First-principles data

[DFT-LDA] MgNi₂In₄ in R-3m, no. 166 (remark: doubtful: it includes the strain energy of another functional's geometry): ΔEf = -0.13 eV per atom
[PBEsol+SOC] NaCl-type GdP, (001) slab, 11.3 Å thick layer: magnetic moment = 3.47 μ_B/atom
[DFT (PBEsol)] Pt₂Cu, (0001) slab, approximately 13 Å thick, with Pd on the outermost Pt sites (remark: doubtful): near-Fermi-level density of states (DOS, window half-width ≈ 0.2 eV) = 0.964 states/eV per atom
[r2SCAN+D3(BJ)-ATM] ScCu₂Si in Cmcm, no. 63 (remark: doubtful: it includes the strain energy of another functional's geometry): ΔEf = -0.49 eV per atom
[HSE06 hybrid DFT] In₃AlN₃P in Cm, no. 8, (010) slab, 7.1 Å thick layer: theoretical band gap Eg = 0.72 eV
[MACE-MPA-0 (machine-learned potential)] TiWCo3Al3 in P-4m2, neutral Ti vacancy, 32-atom cell, from the pure elements: formation energy = 1.25 eV
[r2SCAN+D3(BJ)-ATM] La3Pt2 in R-3, Lu substituting for La (10-fold site), 1 in 18: near-Fermi-level density of states (DOS, window half-width ≈ 0.4 eV) = 0.905 states/eV per atom
[DFT (PBEsol)] VSn₂, (0001) slab, thickness: approx. 7 Å: near-Fermi-level density of states (DOS, window half-width ≈ 0.2 eV) = 1.164 states/eV per atom, spin polarization near the Fermi level = 38.28 %, largest single-site spin moment (m_max) = 2.159 Bohr magnetons
[r2SCAN meta-GGA] Ge₃Si₈C in Cm, no. 8, neutral Ge vacancy (next to 1 C), 36-atom supercell, referenced to the pure elements: formation energy = 1.22 eV
[r2SCAN meta-GGA] SrPd2Al in P63/mmc, (10-10) surface, 11.3 Å film: near-Fermi-level density of states (DOS, window half-width ≈ 0.2 eV) = 0.546 states/eV per atom
[DFT (PBEsol)] KNaTl₂Br₄ in P2/m, no. 10, In substitutional on Tl (site 1 of 2), substitution level 1/8: substitutional energy = 0.44 eV
[PET-OMat-S (machine-learned potential)] Fe₆Co in R-3m, no. 166, (0001) slab, 11.3 Å thick layer: surface energy γ = 2.74 J/m2
[BEEF-vdW] B₄AlSbP₂As₂ in Imm2, no. 44: volume = 15.3 Å3/atom
[HSE06 hybrid DFT] AuAg₄, (001) slab, roughly 10 Å in thickness, a {100} face of the cubic parent, outermost silver substituted with copper: work function Φ = 3.99 eV
[r2SCAN meta-GGA] LuCo₃ in C2/m, no. 12, Ni substitutional on Co (site 2 of 3), substitution level 1/27 (remark: doubtful: this method may have relaxed the cell to another structure than the given one): substitutional energy = -0.15 eV
[DFT (PBEsol)] Sr3CaS4 in Cmmm: GH = 35.97 GPa, aggregate Young's modulus Y (VRH) = 88.64 GPa, Poisson's ratio (Voigt–Reuss–Hill average) = 0.232, longitudinal acoustic velocity (polycrystalline average) = 5.422 km/s, speed of sound (shear waves, polycrystal) = 3.203 km/s, elastic Debye temperature θD = 358.8 K